Calculated properties

crystal & symmetry & case & functional & remark & result \\
\hline
cubic IrPS & P2$_1$3 & - & r2SCAN & - & calculated E$_{gap}$ 2.10 eV \\
KGaSb4 & Pnma & temperature: 600, bands: hse06, carriers: holes, doping: 19 & AMSET without the carriers' screening of phonons (r²SCAN's bands fitted to HSE06's, with spin-orbit coupling) & - & S (AMSET, p = 10¹⁹ cm⁻³, T = 600 K) 312 μV/K; peak thermoelectric power factor (PF) for holes calculated with AMSET at 600 K 7.8 μW/(cm K²); peak thermoelectric power factor (PF) for holes along the most favorable axis calculated with AMSET at 600 K 24.6 μW/(cm K²); ratio of the maximum p-type power factor along the best axis to the worst-axis power factor at the same carrier concentration (AMSET, 600 K) 177.6; peak p-type ZT at 600 K with an assumed lattice thermal conductivity 0.38 \\
orthorhombic cesium gallium aluminum antimonide Cs$_4$GaAlSb$_4$ & Pnma & temperature: 300 & Boltzmann equation in PET-MAD, on a structure that the potential relaxed and DFT didn't & - & isotropic average of the lattice thermal conductivity κ$_l$ at 300 K from MLP-based BTE calculations 0.27 W/(m K); phonon thermal conductivity in the direction of highest conductivity at 300 K from Boltzmann transport calculations with an ML potential 0.31 W/(m K); lowest directional lattice thermal conductivity at 300 K from the Boltzmann transport equation with a machine-learning interatomic potential 0.23 W/(m K); max-to-min anisotropy ratio of the phonon thermal conductivity at 300 K from BTE calculations with a machine-learned force field 1.33; κ$_L$,avg (300 K, isotopically pure, BTE, MLIP) 0.27 W/(m K); MLIP-BTE average phonon linewidth normalized by frequency at 300 K 4.36 % \\
BaCd4S5 & P-4m2 & - & r²SCAN+rVV10 & - & calculated E$_{gap}$ 1.86 eV \\
rhombohedral ScTi$_4$Ni$_4$CuGe$_5$ & R3m & temperature: 300 & Boltzmann equation in r²SCAN & - & Tr(κ$_L$)/3 (r2SCAN, T = 300 K) 15.0 W/(m K); κ$_{lat}$ along the lowest-conductivity axis (T = 300 K, BTE, r²SCAN) 11.32 W/(m K); ratio of maximum to minimum directional lattice thermal conductivity at 300 K from the Boltzmann transport equation with the r2SCAN functional 1.49; average phonon linewidth-to-frequency ratio at 300 K from the Boltzmann transport equation with r2SCAN 0.37 %; fraction of the phonon thermal conductivity carried by interband tunneling at 300 K (r2SCAN BTE) 1.51 % \\
rhombohedral lithium zirconium nitride Li$_2$Zr$_3$N$_4$ & R$\bar{3}$m & - & a calculation of the electrons' pair interaction (RPA screening on LDA's bands) & - & screened Coulomb interaction parameter μ 0.24 \\
LiMgMn2GeAs & P4/nmm & - & r2SCAN & - & net magnetic moment μ 0.00 μB per atom \\
orthorhombic dysprosium aluminum boride DyAlB$_4$ & Cmmm & - & r2SCAN & - & volumetric mass density 6.35 g/cm3; energy relative to competing phases 11 meV atom⁻¹; N(E$_F$) 0.11 per eV per atom \\
trigonal potassium manganese iron oxide KMn$_2$FeO$_6$ & P$\bar{3}$1m & temperature: 300 & r²SCAN+U & - & r2SCAN+U BTE 4ph share of heat-carrying phonon scattering at T = 300 K 16.4 %; MFP above which phonons contribute half of κ$_L$ at 300 K from the Boltzmann transport equation with r²SCAN+U 11.8 nm \\
trigonal Ga$_7$Hf$_8$N$_8$S$_2$Cl$_4$ & P$\bar{3}$ & - & r²SCAN+rVV10 & - & volumetric mass density 7.52 g/cm3; energy relative to competing phases 80 meV atom⁻¹; cohesive energy per atom 5.83 eV/atom; N(E$_F$) 0.12 per eV per atom \\
TiPtSi & F-43m & - & r²SCAN+rVV10 & - & net magnetic moment μ 0.00 μB per atom \\
trigonal GeSiTe$_3$ & P$\bar{3}$ & - & r²SCAN+rVV10 & - & G 9 GPa; tensile modulus 24 GPa \\
CdSrO2 & R-3m, #166 & temperature: 600, bands: hse06, doping: 21 & Boltzmann transport at a constant relaxation time (r²SCAN's bands fitted to HSE06's, with spin-orbit coupling) & - & maximum n-type power factor at 600 K (τ = 10 fs) 6.2 μW/(cm K²); best-axis power factor S²σ at optimal electron doping at 600 K for a relaxation time of 10 fs 6.4 μW/(cm K²); peak σS² along the most favorable axis relative to σS² along the least favorable axis at equal n-type doping (600 K) 1.1; S (p-type, 10²¹ cm⁻³, 600 K, constant τ) 294 μV/K; hole conductivity effective mass at p = 10²¹ cm⁻³ and 600 K 1.48 m₀; complexity factor N$_v$*K* for p-type doping of 10²¹ carriers/cm³ at 600 K 18.9 \\
BeTi(BO3)2 & R-3 & - & r2SCAN & - & B$_0$ 194 GPa \\
CaIrAl & Pnma & (201) surface & r2SCAN & - & work function φ 3.19 eV \\
monoclinic BaSrPH (011) & P2$_1$/c & - & r²SCAN+rVV10 & perhaps lowered by a distortion & γ$_{surf}$ 0.60 J/m^2 \\